With HSE06+D3, we obtain for rhombohedral CdAt₂ [R3̄m, no. 166] (at 1 GPa) a ΔV/V of -6.053 %.
With hybrid DFT (HSE06), we obtain for hexagonal ordered SrAgP₀.₅As₀.₅ [P6̄m2, no. 187] (at 3 GPa) a ΔV/V of -5.004 %.
With hybrid DFT (HSE06), we obtain for trigonal CdAgLaSb₂ [P3m1, no. 156] (at 3 GPa) a ΔV/V of -4.776 %.
With DFT (r2SCAN), we obtain for tetragonal ordered Cd₀.₂₅Hg₀.₇₅Te [I4̄2m, no. 121] (at 3 GPa) a ΔV/V of -6.192 %.
Calculations on trigonal ZrY₂N₃ [P3̄m1, no. 164] (at 16 GPa) with DFT (r2SCAN) yield a ΔV/V of -6.705 %.
With hybrid DFT (HSE06), we obtain for AgIn2AsS2 [I-4m2] (at 4 GPa) a ΔV/V of -5.972 %.
Calculations on tetragonal AlBN₂ [P4̄m2, no. 115] (at 2.5 GPa) with DFT (r2SCAN) yield a ΔV/V of -0.889 %.
With DFT (r2SCAN), we obtain for rhombohedral ordered In₀.₅Ga₀.₅As₀.₂₅P₀.₇₅ [R3m, no. 160] (at 2 GPa) a ΔV/V of -2.812 %.